First-principles data

Cu4SnGeS6 in P1, 1 + 1 superlattice by PBEsol -> mean bond length at the Ge site for 4-fold coordination 2.294 Å